Simulation summary

Formula & Space group & Method & Remark & Result \\
\hline
Cd5S2SeTe2 & R3m & DFT (r2SCAN) & - & volume 29.8 Å³ per atom \\
tetragonal MoCo & P4/mmm, #123 & PET-OMat-S (machine-learned potential) & without LO-TO splitting & highest zone-center phonon 228 cm⁻¹ \\